| Formula | Functional | Remark | log₁₀ of the forward rate constant k_f (s⁻¹) at 200 °C | log₁₀ of the forward rate constant k_f (s⁻¹) at 300 °C | log₁₀ of the forward rate constant k_f (s⁻¹) at 400 °C | 300 °C reverse rate constant per site at unit coverages, log10(k/s⁻¹) |
|---|---|---|---|---|---|---|
| decomposition of adsorbed Ni(CH₃NC(CH₃)NCH₂) to an adsorbed Ni atom and adsorbed CH₃NC(CH₃)NCH₂ on the Al-terminated (100) surface of NiAl | harmonic transition-state theory on optB88-vdW//rev-vdW-DF2 | the same calculation in rev-vdW-DF2 missed its lab check on barriers; the saddle has no imaginary mode on a rigid slab; an earlier saddle may be higher | 4.6 | 6.0 | 7.0 | 3.2 |